{"compound": "ordered AlAs₀.₂₅Sb₀.₇₅", "space_group": "I-42m", "system": "+1.2% biaxial strain in the (001) plane", "method": "DFT-PBEsol", "lattice strain Δd/d_0 of the (001) planes [%]": -1.234}